Compound & System & Theory & Remark & QTAIM charge on the reacting Ti atom at the transition state [e] & QTAIM charge on the reacting N atom at the transition state [e] & QTAIM charge on the reacting O atom at the transition state [e] & QTAIM charge on the reacting H atom at the transition state [e] \\
\hline
hydroxylated m-ZrO$_{2}$(001) (7.5 bridging OH nm⁻²) & reaction O-Ti(NMe2)3* + H2O → O-Ti(NMe2)2(OH)* + HNMe2 (co-reactant's ligand exchange; following O-H* + Ti(NMe2)4 → O-Ti(NMe2)3* + HNMe2; the grafted Ti is bonded to two O and one OH of the surface), 1.07 nm² cell & r²SCAN+rVV10 & charges from the smooth valence density & 2.20 & -1.24 & -1.27 & 0.58 \\